First-principles data

We ran GW (G0W0@LDA) on zinc-blende AlAs and found that its computed E$_g$^dir is 2.553 eV. Measurements on it find a smallest direct gap of 2.95 eV (zincblende, 300 K).

When NaGeVO$_4$ (Pnma) is calculated with PBE+U, the cell length a is 10.61 Å, the b lattice parameter is 6.124 Å and the lattice constant c is 5.160 Å.